First-principles data

clean NiAl(110) surface, Cl atom (bonded to Mo, and to Al of the surface; Cl-Mo 2.68 Å, Cl-surface Al 2.25 Å) of intact adsorbed MoOCl4, coverage 1.08 per nm² by r2SCAN+rVV10 (remark: may be in another magnetic state; at best metastable, as a reacted form is lower) -> height above the topmost non-hydrogen atom of the adsorbate-free surface 2.4 angstrom
(101) surface of α-cristobalite SiO$_2$ with a single-silanol density of 4.9 nm⁻², N atom (in C4H12N2Si; bonded to 2 C and Si; N-C 1.38 to 1.46 Å, N-Si 1.74 Å) of the adsorbed product of the step O-SiH(NMe2)2* + H → O-SiH(NMe2)(NMeCH2)* + H2 (earlier: SiH(NMe2)3 binds at O-H and loses NMe2 as HNMe2), coverage 0.61 per nm² by r2SCAN+rVV10 (remark: the product may have lower forms) -> height above the topmost non-hydrogen atom of the adsorbate-free surface 2.3 angstrom